Calculated properties

Crystal & Space group & Theory & Remark & Average electron effective mass [mₑ] \\
\hline
GaAsO$_{3}$ & R3m, No. 160 & r²SCAN & - & 0.37 \\
RbAg$_{2}$YCl$_{6}$ & R$\bar{3}$, No. 148 & PBEsol & - & 0.48 \\
PbSn4Te5 & R-3m & r²SCAN & doubtful & 0.13 \\
Ti$_{2}$Sn$_{2}$PtS$_{10}$ & P$\bar{3}$m1, No. 164 & rev-vdW-DF2 & doubtful: the gap is so narrow that the bands may be inverted & 0.98 \\
ordered KCaSb$_{0.5}$As$_{0.5}$ & P4mm, No. 99 & PBEsol & - & 0.24 \\
RbCsMgBr$_{4}$ & I4mm, No. 107 & BLYP & - & 0.37 \\
ordered OsSi$_{0.75}$Ge$_{0.25}$ & R3, No. 146 & PBEsol & - & 1.45 \\
SrZn$_{3}$S$_{4}$ & P4/mmm, No. 123 & AK13 & - & 0.21 \\